[r²SCAN] SnTi2ScC [P4/mmm]: magnitude of m_s(Ti) with SOC = 0.41 Bohr magnetons, net spin moment μ_S from a spin-orbit calculation = 0.77 μB per formula unit